DFT results

compound & case & method & remark & result \\
\hline
clean Si(001)-2×1 & band of the bend of SiH bonded to three Si (2 modes per cell) at the reacting site after the step NH3(g) → NH2* + H* (at the two atoms of one dimer (bare Si and bare Si)), 2.4 nm² cell & r2SCAN+rVV10 & not checked against measurements; this method's intensities are noisy on Si and Ge, and weak ones by twofold or more; the product may have lower forms & infrared intensity (per cell, field normal to the surface) 0.8 km/mol \\
Ge(100)-(2×1), with one H on each dimer atom & band of the wag of CH2 bonded to C and N (mixed with the umbrella of CH3 bonded to C; 3 modes per cell) at the reacting site after the step Ge-H* + Hf(NEtMe)4 → Ge-Hf(NEtMe)3* + HNEtMe, 1.3 nm² cell & r2SCAN+rVV10 & not checked against measurements; this method's intensities are noisy on Si and Ge, and weak ones by twofold or more; the product may have lower forms & infrared intensity (per cell, field normal to the surface) 20 km/mol \\
amorphous SiO₂ surface with 4.1 OH groups per nm² & band of the bend of OH bonded to Si (mixed with the motion of the slab's own bonds; Si-O stretch of OH bonded to Si; the 3rd highest in wavenumber of 4 such; one mode per cell) at the reacting site before the step O-H* + SiMe2(NMe2)2 → O-SiMe(NMe2)2* + CH4, 1.5 nm² cell & r2SCAN+rVV10 & not checked against measurements; one small patch, and a learned potential made the glass; less sure, as it couples to atoms that were held & infrared intensity (per cell, field normal to the surface) 62 km/mol \\
hydroxylated monoclinic HfO2(-111), with 2.3 terminal OH and 2.3 bridging OH per nm² & band of the symmetric Hf-O stretch of OH bonded to two Hf (mixed with the symmetric Hf-O stretch of O bonded to two Hf; skeletal bend at Hf bonded to two Cl and three O; one mode per cell) at the reacting site before the step (O)2HfCl2* + H2O → (O)2HfCl(OH)* + HCl (earlier: HfCl4 binds at O-H and loses Cl as HCl, then the grafted group loses Cl as HCl to another O-H), 1.3 nm² cell & rev-vdW-DF2 & not checked against measurements; less sure, as it couples to atoms that were held & infrared intensity (per cell, field normal to the surface) 5.5 km/mol \\
hydroxylated α-Al₂O₃(0001) surface with 15.3 bridging OH groups per nm² & band of the bend of CH bonded to two C and Hf (mixed with the C-C stretch of CH bonded to two C; the 3rd highest in wavenumber of 8 such; one mode per cell) at the reacting site after the step O-H* + Hf(MeCp)2Me(OMe) → O-Hf(MeCp)2(OMe)* + CH4, 1.4 nm² cell & rev-vdW-DF2 & not checked against measurements; the product may have lower forms & infrared intensity (per cell, field normal to the surface) 0.9 km/mol \\
β-Si₃N₄(0001) functionalized with NH₂ at 6.0/nm² and NH at 6.0/nm² & band of the symmetric N-H stretch of NH2 bonded to Si (one mode per cell) at the reacting site before the step N-HfCl3* + NH3 → N-HfCl2(NH2)* + HCl (earlier: HfCl4 binds at N-H and loses Cl as HCl), 1.5 nm² cell & PBEsol & not checked against measurements; rough, from few k-points & infrared intensity (per cell, summed over both in-plane directions) 8.1 km/mol \\
AlN(101̄0) slab with a single H adsorbed on every top-layer N and a single NH₂ on every top-layer Al & band of the Al-N stretch of NH bonded to Al and Hf (mixed with the Hf-N stretch of NH bonded to Al and Hf; wag of NH2 bonded to Al and Hf; one mode per cell) at the reacting site after the step N-H* + HfCl4 → N-HfCl3* + HCl, 0.9 nm² cell & r2SCAN+rVV10 & not checked against measurements; noisy force constants; the product may have lower forms & infrared intensity (per cell, field normal to the surface) 28 km/mol \\